DFT results

FeIrBr6 (space group P-31c) / r²SCAN+U+rVV10 / formation energy: -0.53 eV per atom
K4Ru2OF10 (space group I4/mmm) / DFT (r2SCAN) / formation energy: -2.50 eV per atom
orthorhombic TcI2F2 (space group Immm, no. 71) / r²SCAN+rVV10 / formation energy: -1.25 eV per atom
orthorhombic calcium cerium plutonium nitride CaCe2PuN4 (space group Imma, no. 74) / DFT (r2SCAN) / formation energy: -1.56 eV per atom
K2LiScP2 (space group Ibam) / r²SCAN+rVV10 / formation energy: -0.96 eV per atom
rhombohedral barium nickel gold germanide Ba2NiAu6Ge (space group R-3m, no. 166) / DFT (r2SCAN) / formation energy: -0.48 eV per atom
monoclinic lithium scandium neptunium sulfide Li2Sc2NpS6 (space group C2/m, no. 12) / DFT (r2SCAN) / formation energy: -1.95 eV per atom
LaRh4Bi12 (space group Im-3) / r²SCAN+rVV10 / formation energy: -0.29 eV per atom
rhombohedral vanadium zinc carbide V5Zn2C3 (space group R-3m, no. 166) / DFT (r2SCAN) / formation energy: -0.47 eV per atom
monoclinic barium cerium rhenium oxide Ba2CeReO6 (space group C2/m, no. 12) / r²SCAN+U / formation energy: -2.96 eV per atom
rhombohedral InTi2(PO4)3 (space group R-3c, no. 167) / r²SCAN+U / formation energy: -2.69 eV per atom
cubic rubidium manganese hydride Rb2MnH6 (space group Fm-3m, no. 225) / DFT (r2SCAN) / formation energy: -0.21 eV per atom